{"formula": "Ag7In2Sn", "sg": "#8", "xc": "PBEsol", "remark": "doubtful", "alloy formation enthalpy from the C2/m parent compounds Ag7Sn3 and Ag7In3 [meV atom⁻¹]": -0.906}